Calculated properties

formula; system; method; remark; result
H2 dissociation (H2* → 2 H*) on Ir(211) with 2.2 preadsorbed Cp ligands per nm²; surface cell area 1.82 nm²; harmonic transition-state theory on rev-vdW-DF2; "this method missed its lab check on clean surfaces' barriers; the saddle is mainly another motion than the bond's breaking"; log10 of the reverse rate constant in s⁻¹ at 300 °C, per site at unit coverages 3.4
Rh(hfac)* + O* to Rh(CF3C(O)CC(CF3)O)* + OH* on rhodium(100); hfac: hexafluoroacetylacetonate; harmonic transition-state theory on r2SCAN+rVV10//rev-vdW-DF2; "the same calculation in rev-vdW-DF2 missed its lab check on barriers; a bond is so stretched that an adsorbate may be little more than its pieces; a ligand is bound by another atom than usual; the barrier may be too low, as DFT didn't follow the whole path"; log10 of the reverse rate constant in s⁻¹ at 300 °C, per site at unit coverages 0.1
dissociation Si3H8* → SiH3SiH2SiH2* + H* on the mixed Ru/Si-terminated RuSi(110) surface (CsCl structure) precovered with 3.1 PF3 per nm²; surface cell area 0.97 nm²; harmonic transition-state theory on r2SCAN+rVV10//rev-vdW-DF2; "the same calculation in rev-vdW-DF2 missed its lab check on clean surfaces' barriers; an adsorbate has partly split"; log10 of the reverse rate constant in s⁻¹ at 300 °C, per site at unit coverages 9.6
Al(Me-amd)(C2H5)2(ads) → Al(C2H5)2(ads) + Me-amd(ads) on Al-terminated NiAl(100); Me-amd: N,N'-dimethylacetamidinate; harmonic transition-state theory on RPBE//rev-vdW-DF2; -; "log10 of the reverse rate constant in s⁻¹ at 300 °C, per site at unit coverages 4.0; log10 of the reaction probability per incident gas molecule at 300 °C -5.6"
dissociation Si3H8* → SiH3SiHSiH3* + H* on the mixed Ni/Si-terminated NiSi(111) surface precovered with 1.9 dmap per nm²; 1.54 nm² cell, dmap: 1-dimethylamino-2-propoxide; harmonic transition-state theory on r2SCAN+rVV10//rev-vdW-DF2; "the same calculation in rev-vdW-DF2 missed its lab check on clean surfaces' barriers; the layer rearranges into a lower form than its reference; the layer has a lower arrangement that the search missed"; log10 of the reverse rate constant in s⁻¹ at 300 °C, per site at unit coverages -0.2
reaction Mo(PhMe)2* → Mo(PhMe)* + PhMe* on Mo(110); -; harmonic transition-state theory on rev-vdW-DF2; "this method missed its lab check on barriers; an adsorbate's ring lies on the surface, and has nearly left its metal; the path may rise further; only an estimate, as no saddle converged"; log10 of the reverse rate constant in s⁻¹ at 300 °C, per site at unit coverages -26.7
splitting of chemisorbed PF3 into adsorbed PF2 and a fluorine adatom on Al-terminated Ni2Al3(10-11); -; harmonic transition-state theory on r2SCAN+rVV10//rev-vdW-DF2; "the same calculation in rev-vdW-DF2 missed its lab check on barriers; no saddle, as the path falls straight to the products; further bonds break past the saddle"; "log10 of the reverse rate constant in s⁻¹ at 300 °C, per site at unit coverages 5.4; log10 of the reaction probability per incident gas molecule at 300 °C 0.0"
the reaction CuI* + H* → Cu* + HI* on Al-terminated θ-CuAl2(001) precovered with 19.2 H per nm²; 1.46 nm² cell; harmonic transition-state theory on RPBE//rev-vdW-DF2; "the surface itself rearranges; the layer rearranges into a higher form than its reference, and a lower one may exist; the path's real top is probably higher; only an estimate, as no saddle converged"; log10 of the reverse rate constant in s⁻¹ at 300 °C, per site at unit coverages 4.9
step Ru(acac)3* → Ru(CH3C(O)CHC(CH2)O)(acac)2* + H* on the (0001) face of ruthenium precovered by 15.7 Si atoms per nm²; 1.59 nm² cell, acac: acetylacetonate; harmonic transition-state theory on RPBE//rev-vdW-DF2; the search may have missed a lower arrangement of the layer; "log10 of the reverse rate constant in s⁻¹ at 300 °C, per site at unit coverages 5.0; log10 of the reaction probability per incident gas molecule at 300 °C -20.9"
cleavage of one N atom from adsorbed CH3NC(CH3)N to form CH3CNCH3* and N* on the Sc/Si termination of ScSi(010) (axes chosen so that c < a < b); -; harmonic transition-state theory on r2SCAN+rVV10//rev-vdW-DF2; the same calculation in rev-vdW-DF2 missed its lab check on barriers; log10 of the reverse rate constant in s⁻¹ at 300 °C, per site at unit coverages 7.8
I loss from SiH2I2* to give SiH2I* and I* on the Si-terminated (10-12) facet of TaSi2 already carrying 7.9 Br adatoms per nm²; surface cell area 1.53 nm²; harmonic transition-state theory on RPBE//rev-vdW-DF2; "the surface itself rearranges; the layer rearranges into a higher form than its reference, and a lower one may exist; an adsorbed state may be short-lived; the layer has a lower arrangement that the search missed; may include a further rebuilding of the surface; only an estimate, as no saddle converged"; log10 of the reverse rate constant in s⁻¹ at 300 °C, per site at unit coverages -3.5
surface step Ir(CH2CHCH)* → Ir* + CH2CHCH* on the Si-terminated (011) facet of IrSi (axis convention b < a < c) at 15.3 Si/nm² precoverage; surface cell area 1.57 nm²; harmonic transition-state theory on optB88-vdW//rev-vdW-DF2; "the same calculation in rev-vdW-DF2 missed its lab check on clean surfaces' barriers; the surface itself rearranges; an adsorbed state may be short-lived; the layer is metastable; the barrier may be too low, as DFT didn't follow the whole path; may be too fast, as any rise to the separated fragments isn't counted"; log10 of the reverse rate constant in s⁻¹ at 300 °C, per site at unit coverages 3.8
the reaction Si3H8* → SiH3SiH2SiH2* + H* on Si-terminated CoSi2(111) precovered with 0.7 iPr-dad per nm²; 1.49 nm² cell, iPr-dad: 1,4-diisopropyl-1,4-diazabutadiene; harmonic transition-state theory on RPBE//rev-vdW-DF2; an adsorbed state may be short-lived; log10 of the reverse rate constant in s⁻¹ at 300 °C, per site at unit coverages 1.1
reaction Pt(CH3)2(cod)* → Pt(CH3)(cod)* + CH3* on Pt(111); cod: 1,5-cyclooctadiene; harmonic transition-state theory on RPBE//rev-vdW-DF2; it probably has a faster way to split; "log10 of the reverse rate constant in s⁻¹ at 300 °C, per site at unit coverages 0.0; log10 of the reaction probability per incident gas molecule at 300 °C -14.3"
dissociation of adsorbed SiFI3 into adsorbed SiFI2 and I on Si/Ti-terminated C54 TiSi2(131) (a < b < c setting); -; harmonic transition-state theory on rev-vdW-DF2; "this method missed its lab check on barriers; it probably has a faster way to split; no saddle, as the path falls straight to the products"; "log10 of the reverse rate constant in s⁻¹ at 300 °C, per site at unit coverages 0.8; log10 of the reaction probability per incident gas molecule at 300 °C 0.0"
SiH2I2* → SiHI2* + H* on the Si-terminated Mo3Si(110) surface with 3.7 PF3/nm² preadsorbed; surface cell area 1.35 nm²; harmonic transition-state theory on optB88-vdW//rev-vdW-DF2; "the same calculation in rev-vdW-DF2 missed its lab check on clean surfaces' barriers; the layer rearranges into a higher form than its reference, and a lower one may exist; an adsorbed state may be short-lived; the saddle is mainly another motion than the bond's breaking"; log10 of the reverse rate constant in s⁻¹ at 300 °C, per site at unit coverages 8.5
the reaction Si3H8* → SiH3SiHSiH3* + H* on Si-terminated NbSi2(10-12) precovered with 7.8 CH3 per nm²; 1.53 nm² cell; harmonic transition-state theory on rev-vdW-DF2; "this method missed its lab check on clean surfaces' barriers; the surface itself rearranges; the layer rearranges into a higher form than its reference, and a lower one may exist; an adsorbed state may be short-lived; the barrier may be too high, as the path starts above the reactants' lowest state; may include a further rebuilding of the surface"; log10 of the reverse rate constant in s⁻¹ at 300 °C, per site at unit coverages 5.0
I loss from SiH2I2* to give SiH2I* and I* on the Si-terminated (111) facet of NiSi2 already carrying 8.7 Cl adatoms per nm²; surface cell area 1.15 nm²; harmonic transition-state theory on optB88-vdW//rev-vdW-DF2; "the same calculation in rev-vdW-DF2 missed its lab check on clean surfaces' barriers; the surface itself rearranges; the layer rearranges into a higher form than its reference, and a lower one may exist; an adsorbed state may be short-lived; the barrier may be too high, as the path starts above the reactants' lowest state"; log10 of the reverse rate constant in s⁻¹ at 300 °C, per site at unit coverages 3.1
the reaction Ta(CH3O)5(NH2)* + H* → Ta(CH3O)4(NH2)* + CH3OH* on N-terminated ε-TaN(10-11); -; harmonic transition-state theory on r2SCAN+rVV10//rev-vdW-DF2; "the same calculation in rev-vdW-DF2 missed its lab check on barriers; a bond is so stretched that an adsorbate may be little more than its pieces"; log10 of the reverse rate constant in s⁻¹ at 300 °C, per site at unit coverages -6.9
the reaction Si2H6* → 2 SiH3* on Si-terminated PtSi(011) (axes b < a < c) precovered with 17.7 Pt per nm²; 1.58 nm² cell; harmonic transition-state theory on rev-vdW-DF2; "this method missed its lab check on clean surfaces' barriers; a bond is so stretched that an adsorbate may be little more than its pieces; only an estimate, as no saddle converged; may be too fast, as any rise to the separated fragments isn't counted; a reactant or product has no intact minimum"; log10 of the reverse rate constant in s⁻¹ at 300 °C, per site at unit coverages -15.4
CHC* → CH* + C* on Si/Ti-terminated Ti5Si3(0001); -; harmonic transition-state theory on optB88-vdW//rev-vdW-DF2; "the same calculation in rev-vdW-DF2 missed its lab check on barriers; the program warned about an electronic state; an adsorbed atom has sunk below the surface"; log10 of the reverse rate constant in s⁻¹ at 300 °C, per site at unit coverages -21.5
the reaction Ta((CH3)3CN)(N(CH3)2)* → Ta(N(CH3)2)* + (CH3)3CN* on Al-terminated Al3Ta(110) precovered with 17.2 Al per nm²; 1.4 nm² cell; harmonic transition-state theory on RPBE//rev-vdW-DF2; "the surface itself rearranges; an adsorbed state may be short-lived; the barrier may be too high, as the path starts above the reactants' lowest state; the saddle has no imaginary mode on a rigid slab; a lower path, on which other bonds change too, may exist"; log10 of the reverse rate constant in s⁻¹ at 300 °C, per site at unit coverages 2.0
the reaction RuH2(PF3)2* → RuH2(PF3)* + PF3* on Al/Ru-terminated RuAl(110); -; harmonic transition-state theory on RPBE//rev-vdW-DF2; a ligand is bound by another atom than usual; log10 of the reverse rate constant in s⁻¹ at 300 °C, per site at unit coverages 8.9
reaction Al(CH3CH(CH2)CH3)I2* → Al(CH3CH(CH2)CH3)I* + I* on Al-terminated D023-ZrAl3(110); -; harmonic transition-state theory on RPBE//rev-vdW-DF2; "no saddle was found on the path; a reactant or product has no intact minimum"; log10 of the reverse rate constant in s⁻¹ at 300 °C, per site at unit coverages 8.9